free pair of neutral bromine and mercury atoms, lowest state found, positive when the dipole vector (− to +) points toward Hg by scalar-relativistic r²SCAN -> dipole moment at a separation of 0.35 Å -3.74 D, dipole moment at a separation of 0.4 Å -3.08 D, dipole moment at a separation of 0.45 Å -0.50 D, dipole moment at a separation of 0.5 Å 3.13 D, dipole moment at a separation of 0.6 Å 0.99 D, dipole moment at a separation of 0.7 Å -0.89 D
gaseous RhH(MeCp)Cl by ωB97X-D3(BJ) -> μ_tot 6.39 D
gaseous SiMe2Ph, name: dimethyl(phenyl)silicon by ωB97M-V without VV10//ωB97X-D3(BJ) -> μ_tot 0.64 D
free pair of neutral barium and osmium atoms, lowest state found, positive when the dipole vector (− to +) points toward Os by scalar-relativistic r²SCAN -> dipole moment at a separation of 1.5 Å -0.84 D, dipole moment at a separation of 1.6 Å -1.22 D, dipole moment at a separation of 1.8 Å -2.34 D, dipole moment at a separation of 2 Å -6.08 D, dipole moment at a separation of 2.2 Å -6.83 D